| Formula | Space group | System | Method | Remark | Result | experiment |
|---|---|---|---|---|---|---|
| cobalt aluminide | P3m1 | - | hybrid DFT (HSE06) | - | calculated E_gap 0.00 eV | CoAl (Pm-3m): band gap 0 eV (metallic, no gap) |
| Ag₂PdY₃ | P4/mmm | - | vdW-DF-C09 | - | electronic density of states near the Fermi level (within about 0.4 eV) 0.778 states/eV per atom | - |
| PtNi2Cu3Al6 | P4mm | neutral Ni-on-Cu antisite (next to 8 Al, 5 Cu and 1 Ni), 48-atom cell, from the pure elements | MACE-MPA-0 (machine-learned potential) | - | defect formation enthalpy ΔHf -1.12 eV | - |
| AgGa₂Sc₂ | C2/m | - | r2SCAN+SOC | - | electronic density of states near the Fermi level (within about 0.2 eV) 0.512 states/eV per atom | - |
| Co₄NiRu(010) surface | Amm2 | 6.3 Å slab | DFT (r2SCAN) | doubtful | surface energy σ 2.42 J/m^2 | - |
| Co₅RuTa₂ | Cmmm | Nb atom occupying a Ta lattice site, 1/8 substitution | DFT (r2SCAN) | - | electronic density of states near the Fermi level (within about 0.4 eV) 0.922 states/eV per atom | - |
| Al₄AsIn₈P₆Sb₅ | Cm | - | DFT (r2SCAN) | - | calculated density 4.726 g/cc; nearest-neighbor distance averaged over all atoms 2.539 Å; unit-cell edge length a 42.72 Å; cell parameter along the b axis 4.282 Å; cell length c 7.393 Å; conventional unit-cell parameter β 99.87 degrees | - |
| Ag₄Au₃(010) surface | Immm | 8.2 Å slab | DFT (r2SCAN) | - | calculated E_gap 0.00 eV | - |
| La2PtSe | P63/mmc | (11-20) surface, 6.2 Å film | DFT-PBEsol | - | surface energy σ 0.98 J/m^2 | - |
| palladium monotelluride | R3m | neutral Pd interstitial, 30-atom supercell | hybrid DFT (HSE06) | - | electronic density of states near the Fermi level (within about 0.4 eV) 0.363 states/eV per atom | - |
| YZrGe | P4/nmm | (100) surface, 8.3 Å film | HSE12s | - | work function 3.44 eV | - |
| In₂NP | P3m1 | Si atom occupying an In lattice site (site 2 of 6), 1/18 substitution | hybrid DFT (HSE06) | - | calculated ε(lowest unoccupied) − ε(highest occupied) 0.000 eV | - |